Simulation summary

- clean, dimerized Si0.5Ge0.5(100) with p(2x2) dimer buckling, surface Si atom (bonded to 3 Ge, and to Ru of the adsorbate; 0.4 Å below the adsorbate-free surface's top heavy atom) beside intact adsorbed RuCp2, surface concentration Γ = 0.82 nm⁻²: r²SCAN+rVV10 (remark: one random arrangement of the alloy; partly dissociated, with a bond stretched by over 18%) shortest bond length Si-Ge 2.38 Å, longest bond length Si-Ge 2.50 Å, bond length Si-Ru (to the adsorbate) 2.50 Å